DFT results

O2* → 2 O* on O-precovered Rh(211) (7.5 O/nm²) (1.07 nm² cell) was studied in harmonic transition-state theory on optB88-vdW//rev-vdW-DF2 (remark: the same calculation in rev-vdW-DF2 missed its lab check on clean surfaces' barriers; the layer rearranges into a higher form than its reference, and a lower one may exist; no saddle, as the path falls straight to the products), where its log10 of the reverse rate constant in s⁻¹ at 300 °C, per site at unit coverages equals 0.5.